DFT results

When Ba3Al2Si2 in Immm, no. 71 is calculated with PBE+D3, the density of states within about 0.2 eV of the Fermi energy is 0.451 states/eV per atom.